| Crystal | System | Theory | Remark | Equilibrium charge state over the entire bandgap of amorphous In2O3 [e] |
|---|---|---|---|---|
| near-interface Hf_In in an a-HfO2/a-In2O3 stack | 1.2 Å into the amorphous In2O3 from interface 1, at a site bonded to 5 O | DFT-r2SCAN | one site in one model; shallow levels aren't counted | 1 |